amorphous SiO2 with 4.1 OH groups/nm², Si atom (in C2H7O2Si; bonded to 2 O and C, and to O of the surface) of the adsorbed product of the step O-SiMe(OMe)2* + H2O → O-SiMe(OH)(OMe)* + MeOH (earlier: SiMe(OMe)3 binds at O-H and loses OMe as MeOH), adsorbate coverage of 0.69 per nm² by PBEsol ΔSCF on r2SCAN+rVV10 geometries (remark: not checked against measurements; one small patch, and a learned potential made the glass; the surface is metastable, as it has a lower form; the product may have lower forms) -> core-level Si 2p3/2 binding-energy shift (relative to Si bonded to 3 O and C in gaseous SiMe(OMe)3) 0.46 eV
monoclinic hafnium dioxide (P21/c), H_{i}–S_{O} pair, O site type: 3 × Hf at mean 2.08 Å, spin polarization 0 μB at q = +1 and 1 μB at q = 0 by DD-r2SCAN (remark: one charge is never the lowest (negative U)) -> E(+/0) - E_VBM 5.89 eV, E_CBM - E(+/0) 0.69 eV
otherwise H-covered Si(110), band of the symmetric stretch of H bonded to B and Ge (one mode per cell) at the reacting site after the step B2H6(g) → BH3* + BH3(g) (at two bonded surface atoms (bare Ge and bare Ge)), 1.3 nm² cell by GGA-PBEsol (remark: the product may have lower forms) -> wave number (harmonic) 1695 cm^-1
the aqueous conversion of [Ag(C2HO4)(H2O)2] (distorted T-shaped, singlet, ligand bound by 1 carboxyl O, protonated at carboxyl O) to [Ag(C2HO4)(H2O)] (T-shaped, singlet, ligand bound by 2 carboxyl O, protonated at carboxyl O), balanced by liquid water; ligand, in any protonation state: oxalate by ωB97M-V/SMD//B3LYP-D4 with no outer waters (remark: not checked against measurements) -> standard-state Gibbs free energy change (25 °C) -4.9 kJ mol⁻¹
alpha-aluminium oxide (R-3c), vanadium at the Al position, spin state with total moment 1 μB for defect charge +1 and 2 μB for defect charge 0 by DD-r2SCAN -> total mass-weighted distortion ΔQ (+1/0) 1.14 amu^½ Å, maximum atomic displacement between charge states +1 and 0 0.14 Å
amorphous Ga2O3, O atom (bonded to 3 Ga; 2.59 Å from the defect) at interstitial H (charge +1; as a hydroxyl; nearest metals Ga at 2.5 Å, Ga at 2.5 Å, Ga at 2.7 Å, Ga at 2.9 Å and Ga at 3.1 Å) by r²SCAN (remark: not checked against measurements; a learned potential made the glass; without the cell's charged background, about 0.2 eV higher per unit of positive charge; with the core hole its sign may differ) -> initial-state contribution to the O 1s binding energy shift from the average over O atoms in the defect-free film -0.21 eV, change in the atom's initial-state O 1s binding energy on introducing the defect -0.16 eV
HZO (HfZrO4) (Pc), Si_{Hf}–Al_{Hf} pair, polar orthorhombic phase, Hf and Zr in alternate (001) planes, charge -1, C1 symmetry, local vibrational mode: the highest of 3 by r²SCAN -> fraction of the mode's kinetic energy on one O atom 1.64 Å from the defect Si atom 0.41, fraction of the mode's kinetic energy localized on the defect's Si atom 0.36, fraction of the mode's kinetic energy on one O atom 1.65 Å from the defect Si atom 0.16, fraction of the mode's kinetic energy on one O atom 1.68 Å from the defect Si atom 0.02
Mg-Sn co-doped h-BN-like GaN (25% Mg, 25% Sn of cation sites), constrained to be planar, fully relaxed Ga24Mg12Sn12N48 supercell, one special quasi-random structure by r2SCAN+rVV10 (remark: not checked against measurements) -> E − Ewz 281.0 meV per formula unit
amorphous indium gallium zinc oxide with an atomic ratio of In:Ga:Zn = 4:1:1, In atom (bonded to 6 O at 2.12 to 2.60 Å), quenched structure 5, no defects by HSE06 on r2SCAN geometries (remark: such values missed their lab check, which had only other elements; a learned potential made the glass) -> quadrupole coupling constant C_Q of ¹¹⁵In -203 MHz
ruthenium aluminide (RuAl) (Pm-3m), vacancy-mediated migration of Cr, on the Al sublattice, in a pair with one Al vacancy by r²SCAN (remark: in the lowest pair an atom of Ru has filled the Al vacancy and left its own site empty) -> net atomic charge of Cr from Bader analysis, lowest-energy state 0.87 e, magnetic moment of Cr in the lowest-energy state 2.21 Bohr magnetons, ground-state relaxation volume -1.6 Å³, closest Cr-Ru contact in the lowest-energy structure 2.55 Å, closest Cr-Al contact in the lowest-energy structure 2.94 Å
tetragonal strontium titanium oxide (I4/mcm), H_{i}–Mg_{Ti} pair, charge 0, spin 1/2, about C1 symmetry, nucleus: Sr with 12 O at 2.61 to 2.92 Å, 2.81 Å from the atom with the most spin by HSE (remark: this charge is never the stable one; some of the distortion may be the host's own; the isotropic part lacks core polarization) -> smallest-magnitude principal value of the ⁸⁷Sr hyperfine tensor 2.77 MHz, ⁸⁷Sr A-tensor principal component (second largest in magnitude) 3.50 MHz, largest-magnitude principal value of the ⁸⁷Sr hyperfine tensor 3.68 MHz
a-InGaZnO4, O vacancy holding one H (charge 0; as H on metal; the missing O was bonded to 1 In, 2 Ga and 1 Zn; nearest metals Ga at 1.8 Å, Zn at 2.1 Å, In at 2.3 Å, Ga at 2.4 Å and In at 3.3 Å) by HSE (remark: not checked against measurements; a learned potential made the glass; a separate and much higher structure than the next lower charge's; it may ionize in a larger cell) -> energy relative to the average of the two neighboring charge states (positive if this form is never stable) 1.66 eV